First-principles data

compound & symmetry & method & DOS at the Fermi level [per eV per atom] \\
\hline
BaNiZn & Pnma & DFT-r2SCAN & 0.39 \\